First-principles data

| compound | case | functional | remark | result |
|---|---|---|---|---|
| gaseous AlMe2(AsH3) | name: (arsine)dimethylaluminium | PBE0-D3(BJ)//ωB97X-D3(BJ) | not checked against measurements; another form is lower in this method | AEA (anion consists of loosely bound fragments) 0.60 eV; vertical detachment energy (VDE) of the anion as a loosely bound fragment complex 1.18 eV |
| gaseous WCl4(NCMe) | name: (acetonitrile)tetrachlorotungsten | ωB97M-V//ωB97X-D3(BJ) | not checked against measurements | adiabatic electron affinity including structural rearrangement of the anion 2.18 eV |